DFT results

crystal  symmetry  experiment  method  result
NaSmO2  #141  -  HSE  volumetric mass density 5.80 g/cm^3; signed distance to the hull of all other phases (positive above) -102 meV atom⁻¹
MoP2  Cmc21  -  r²SCAN  V/N 14.8 Å³/atom
HfGa4  #139  -  GGA-PBE  bulk modulus 85 GPa
Sr2NbHO3  #71  -  r²SCAN  highest magnetic moment on any atom 0.53 Bohr magnetons; μ_0M 0.00 T; E(lowest non-FM order) − E(FM) -186 meV per magnetic atom
ThSiN3  #14  -  r²SCAN  net magnetization 0.00 μB per atom
FePtSn  Amm2  -  GGA-PBE  V/N 17.4 Å³/atom
TlNdTe2  #166  density = 6.9 g/cm³ (α-NaFeO2 type, X-ray density)  r2SCAN+rVV10  volumetric mass density 6.95 g/cm^3; signed distance to the hull of all other phases (positive above) -31 meV atom⁻¹
SrCrAsF  #129  -  r²SCAN  highest magnetic moment on any atom 3.09 Bohr magnetons; μ_0M 0.00 T; absolute spin polarisation at the Fermi level 0.0 %